First-principles data

1. gas-phase dissociative electron attachment e⁻ + GeHMe3 → GeHMe2⁻ + CH3: CCSD(T)//ωB97X-D3(BJ) (remark: not checked against measurements) thermochemical onset at 0 K 2.15 eV
2. the gas-phase dissociative ionization e⁻ + SiF3(OCH2CF3) → SiF2(OCH2CF3)⁺ (rearranged) + F + 2 e⁻: PBE0-D3(BJ)//ωB97X-D3(BJ) (remark: not checked against measurements) thermochemical onset at 0 K 13.38 eV